Calculated properties

1. 2×1-reconstructed Si(100) with each dimer atom terminated by one H, reaction Si-H* + SiMe3(NEt2) → Si-SiMe3* + HNEt2 (ligand exchange on a hydrogen-ended surface), periodic surface cell, 1.18 nm²: r2SCAN+rVV10 zero-point correction to the activation barrier (from the adsorbed state) 0.10 eV, zero-point correction to the transition-state energy (relative to the separated reactants) 0.10 eV, zero-point correction to the adsorption energy before reaction 0.00 eV, zero-point correction to the reaction energy (from the separated reactants to the separated products) 0.12 eV
2. amorphous SiO<sub>2</sub> with a surface concentration of 1.4 free –OH sites/nm², etch step (*O)3SiF + HF(g) → (*O)2SiF2 + *OH (HF breaking the Si-O back bond), Si center, neighbors before reaction F (1.58 Å), O (1.62 Å), O (1.64 Å) and O (1.66 Å), scission of the 1.66 Å bond, 1.45 nm² cell: r2SCAN+rVV10 (remark: one patch of a glass that a learned potential made; one site of one small amorphous model; the surface is metastable, as it has a lower form) zero-point correction to the activation barrier (from the adsorbed state) -0.07 eV, zero-point correction to the transition-state energy (relative to the separated reactants) 0.01 eV, zero-point correction to the adsorption energy before reaction 0.08 eV, zero-point correction to the reaction energy (from the separated reactants to the product) 0.11 eV